DFT results

crystal	space group	theory	result
La2O2Te	P63/mmc, no. 194	r2SCAN meta-GGA	formation energy relative to the convex hull 115 meV per atom; energy of cohesion 6.35 eV per atom; ρ_calc 6.39 g/cc; ΔHf (incl. SOC) -3.185 eV per atom
Rb2IrO2F4	C2/m, no. 12	r2SCAN shifted to the HSE06 gap	calculated energy difference ΔE (absorption onset minus band gap) 0.06 eV; direct absorption onset at α = 10 μm⁻¹ 1.87 eV; α_dir(589 nm) 0.30 per μm; ideal PCE at 0.5 μm absorber thickness (direct transitions only) 8.4 %